[PET-MAD-S 1.6 (machine-learned potential)] tetragonal PbSrSe₂ (110) (P4/mmm), 18.4 Å film: surface energy = 0.3 J/m2
[r2SCAN] hexagonal Bi₂SrO₆ (10-11) (P6₃/mcm), 6.6 Å film (remark: doubtful: it includes the strain energy of another functional's geometry): surface energy = 1.1 J/m2